{"formula": "TiBr4 adsorbed on Si/Ti-terminated C54-TiSi2(131) (axes a < b < c)", "xc": "rev-vdW-DF2", "remark": "some starts fell apart, so it may be short-lived", "shortest bond from adsorbate Ti to surface Si [Å]": 2.49, "shortest bond from adsorbate Ti to surface Ti [Å]": 3.05, "shortest bond from adsorbate Br to surface Ti [Å]": 2.54, "shortest bond from adsorbate Br to surface Si [Å]": 2.70, "longest Ti-Br bond length within the adsorbate [Å]": 2.91}